With transition-state theory on rev-vdW-DF2//r2SCAN+rVV10, we obtain for the reaction Hf(NMe2)4 → Hf(NMe2)3* + NMe2* (Hf(NMe2)4 = tetrakis(dimethylamido)hafnium) at a full inhibitor layer of ethanethiol (bound by EtSH → C2H5S* + ½ H2; 6.3 per nm²), less one molecule per cell, on Ru (0001), bare (lateral cell area 1.57 nm², under 10 Pa of gas) (remark: not checked against measurements; a structure isn't fully relaxed; from a constrained structure, not a true saddle; the final products' energy is unknown; the inhibitors move aside, over an unknown barrier; with estimated vibrations) a base-10 logarithm of the per-site net rate in s⁻¹ at 150 °C, assuming no competing reactions of -41.9, a base-10 logarithm of the per-site net rate in s⁻¹ at 250 °C, assuming no competing reactions of -35.2 and a base-10 logarithm of the per-site net rate in s⁻¹ at 350 °C, assuming no competing reactions of -30.6.
With B3LYP-D4/C-PCM, we obtain for TS3 (Si–N bond cleavage, Si nitride model cluster Si(NH2)(OH)2-NHSiH3, aqueous OH⁻ etchant) (3 further explicit waters, etchant at 1 mol/L, associative path; at this point: H transfer) a Si–N distance to the leaving group of 1.756 Å and an imag. freq. (abs. value) of 386 cm-1.
With LAK on r2SCAN geometries, we obtain for an H atom (neighbours Ga at 1.59 Å (which has 3 O), Zn at 2.02 Å (4 O); nearest O at 2.46 and 2.69 Å) at an O vacancy holding one H (charge 0; as H on metal; the missing O was bonded to 2 In, 1 Ga and 1 Zn; nearest metals Zn at 2.0 Å, Ga at 2.2 Å, In at 2.6 Å, In at 2.9 Å and Ga at 3.2 Å) in low-density a-InGaZnO4 (ρ = 4.75 g/cm³) (remark: not checked against measurements; a learned potential made the glass; this form is never the stable one in HSE06) a ¹H isotropic hyperfine parameter a of 9.3 MHz, a smallest-magnitude principal value of the ¹H hyperfine tensor of 8.3 MHz, a principal ¹H hyperfine coupling constant of intermediate magnitude of 8.6 MHz and a ¹H A-tensor principal value (largest by absolute value) of 10.9 MHz.
Calculations on the N_O-C_Al complex in α-aluminium oxide [R-3c] (charge +1, spin 1/2, about C1 symmetry, nucleus: O with 4 Al at 1.83 to 1.97 Å, 2.66 Å from the atom with the most spin) with HSE06 (remark: this charge is never the stable one) yield a ¹⁷O A-tensor eigenvalue of smallest magnitude of -1.37 MHz, a ¹⁷O HFC principal value Aii (second largest in magnitude) of -1.39 MHz, a largest-magnitude principal value of the ¹⁷O hyperfine tensor of -16.8 MHz and a core-polarization contribution to the ¹⁷O isotropic hyperfine coupling constant of 4.00 MHz.
With ωB97M-V//r2SCAN+rVV10 with a CCSD(T) cluster correction, we obtain for the reaction NH2* + aniline → NHPh* + NH3 on Si(100)(2×1) saturated with one NH2/H pair per dimer (all NH2 on one side of the row) (surface cell area 1.18 nm²) (remark: r2SCAN+rVV10 missed its lab check on barriers) an energy of the transition state with respect to the separated reactants of 0.96 eV.
Calculations on metallic rhodium [Fm-3m] with r2SCAN+rVV10 yield an energy of cohesion of 5.79 eV/atom. As measured, Rh (Fm-3m) has a cohesive energy of 556.5 kJ/mol (heat of atomisation).
Calculations on gaseous RhF5 (name: rhodium pentafluoride) with ωB97M-V//ωB97X-D3(BJ) (remark: not checked against measurements) yield an AIE of 12.98 eV, a vertical electron affinity of 5.57 eV, an AEA of 6.04 eV and a vertical electron detachment energy of the anion of 6.34 eV.
Calculations on SiF4(ads) on Si-precovered Mo(110) with an Si areal density of 14.3 × 10^14 cm⁻² (supercell area of 1.12 nm²) with optB88-vdW//rev-vdW-DF2 (remark: the same calculation in rev-vdW-DF2 missed its lab check on clean surfaces) yield an adsorption energy E_ads (negative = bound) of -0.29 eV and a change in adsorption energy relative to the clean surface (positive = weaker binding) of 0.00 eV.
With vdW-DF2, we obtain for SiMe3(OEt) adsorbed on bare RuO2(110) (associative (non-dissociative) adsorption at 0.85 nm⁻²) a minimum O-Ru distance between adsorbate O and surface Ru of 2.37 Å.
Calculations on HfO2 (Pca2₁) doped with Ce at 6.25% of the cation sublattice ((111) film, in-plane biaxial strain -3%, a single quasi-random Hf30Ce2O64 configuration) with r2SCAN+rVV10 yield an average Born effective charge of Ce of 5.52 e, an average Born effective charge of Hf of 5.24 e and an average Born effective charge of O of -2.63 e.
With HSE06 at r2SCAN's lattice, we obtain for the H_i-N_O complex in α-quartz silicon dioxide [P3221] (charge 0, C1 symmetry, local vibrational mode: the 2nd highest of 3, a bend or wag of H across its bond to N) (remark: may lie within the host's longitudinal optical band) a mode frequency (harmonic) of 1265 cm-1.
Calculations on a vacuum-separated HfO2 (011) slab containing 8 cation planes and constructed from the non-centrosymmetric orthorhombic structure (space group Pca2_1) (c-axis polarization, per 37 Å² cell: 2 extra OH⁻ on the positive side, 2 extra H⁺ on the negative side) with r2SCAN+rVV10 (remark: not checked against measurements; includes the effect of the field from its faces' net charge; it may have no barrier to the lower form; only metastable) yield a slab energy in excess of the bulk crystal and free H2O at 0 K, divided by the total area of both surfaces of 1.290 J/m^2, an excess energy over the bulk monoclinic (P21/c) polymorph and free H2O molecules at 0 K of 418.6 meV per cation and an excess energy over the most stable geometry identified for the same slab of 30 meV per cation.
Calculations on the etch step (*C)3Si(OH) + HF(g) → (*C)2SiF(OH) + *CH (HF breaking the Si-C back bond) on 4H-SiC(0001) with a monolayer of OH (one on each top-layer Si) (cell area 0.98 nm²) with HSE06-D3(BJ)//r2SCAN+rVV10 with a ωB97M-V cluster correction (remark: not checked against measurements; on the hexagonally stacked one of this polytype's two terraces) yield a reactant adsorption energy (negative if bound) of -0.43 eV and a reaction energy ΔEr (product relative to isolated reactants) of 1.52 eV.
With rev-vdW-DF2, we obtain for the band of the antisymmetric N-H stretch of weakly hydrogen-bonded NH2 bonded to Al (4 modes per cell) at the reacting site before the step N-H* + Hf(NMe2)4 → N-Hf(NMe2)3* + HNMe2 on AlN(10-10), with one NH2 on each top Al and one H on each top N (0.9 nm² cell) an average bond length for the stretching mode of 1.023 Å.
Calculations on the point defect O_i in Al7BN8 [Cm] (chemically ordered alloy) with r²SCAN yield a shortest O–Al bond length, q = -2 of 1.95 Å.
Calculations on the aqueous [CuBr(H2O)3] complex (distorted tetrahedral, singlet) with ωB97M-V/SMD//B3LYP-D4 with no outer waters yield an ε_HOMO of -8.191 eV, an ε_LUMO (orbital may be diffuse) of 0.499 eV, an implicit-solvent free energy of solvation of -135.4 kJ mol⁻¹ and an electric dipole moment of 12.56 D.
Calculations on a C atom (bonded to 2 H, C and I) of intact adsorbed EtI on clean TiN(100) surface (adsorbate coverage of 0.86 per nm²) with r2SCAN ΔSCF on r2SCAN+rVV10 geometries (remark: not checked against measurements) yield a core-level C 1s binding-energy shift (relative to C bonded to 2 H, C and I in gaseous EtI, after adding the adsorbate-free surface's work function) of -3.80 eV, an initial-state part of the C 1s shift (relative to C bonded to 2 H, C and I in gaseous EtI, after adding the adsorbate-free surface's work function) of 0.20 eV and a final-state (screening) part of the C 1s shift (relative to C bonded to 2 H, C and I in gaseous EtI, after adding the adsorbate-free surface's work function) of -4.00 eV.
With ωB97X-D3(BJ), we obtain for gaseous WCl5(AsH3)⁺ (singlet, cation of: (arsine)pentachlorotungsten) a Hirshfeld charge of the tungsten atom of 0.55 e, a minimum Hirshfeld charge on a single Cl atom of -0.01 e, a maximum Hirshfeld partial charge among the Cl atoms of 0.07 e and a Hirshfeld charge on the arsine ligand of 0.41 e.
With rev-vdW-DF2, we obtain for the reaction CH3CH(CH3)NCCH3* → CH3CH(CH3)NCCH2* + H* on Ni/Si-terminated NiSi(111) (remark: not checked against measurements) a ΔE_rxn (species adsorbed separately) of 0.02 eV.
With LDA, we obtain for Mg-doped tetragonal (P42/nmc) Hf0.5Zr0.5O2 with Mg on 3.12% of cation sites and compensating vacancies on 1.56% of O sites (fully relaxed Zr16Hf15MgO63 supercell, one special quasi-random structure) (remark: the same calculation in r2SCAN+rVV10 missed its lab check; the cell is held, and may deform if free; functionals disagree widely) a one third of the trace of the static dielectric tensor at fixed strain of 45.2, a minimum principal value of the static relative permittivity tensor at fixed strain of 20.2, an intermediate principal value of the clamped static dielectric tensor of 56.9 and a largest principal static relative permittivity ε^S of 58.6.
Calculations on Zn-doped wurtzite GaN with 18.8% cation substitution and compensating N vacancies on 6.25% of N sites (fully relaxed Ga39Zn9N45 supercell, one special quasi-random structure) with r²SCAN (remark: not checked against measurements) yield a longitudinal sound velocity v33^D of 7.40 km s⁻¹.
Calculations on Er-doped tetragonal (P42/nmc) HfO2 with Er on 6.25% of cation sites and compensating vacancies on 1.56% of O sites (fully relaxed Hf30Er2O63 supercell, one special quasi-random structure) with r²SCAN (remark: the same calculation in r2SCAN+rVV10 missed its lab check; the tetragonal cell is distorted, and is tetragonal only on average; linear only in small fields; functionals disagree widely) yield a one third of the trace of the static dielectric tensor at fixed strain of 39.7, a minimum principal value of the static relative permittivity tensor at fixed strain of 20.5, an intermediate principal value of the clamped static dielectric tensor of 39.9 and a largest principal static relative permittivity ε^S of 58.6.
With PBEsol on r2SCAN geometries, we obtain for the CTB on (111) in zinc telluride [F-43m] (rotational twin, n-type, carrier concentration 10×10^20 cm^-3) (remark: not checked against measurements) a fault energy per unit area of 9.9 mJ/m².
With ωB97M-V/SMD//B3LYP-D4, we obtain for the first transition state for Si–O bond cleavage in Si(OH)3-OSiH3 (SiO2 cluster model) by NH3 in water (3 further explicit waters, etchant at 1 mol/L, associative path; at this point: Si-N forms) a Si–O(leaving group) Wiberg bond index of 0.62, an IAO atomic charge at the Si centre of 1.89 e, a q_IAO(leaving O) of -1.01 e and a WBI of the forming Si–N bond of 0.20.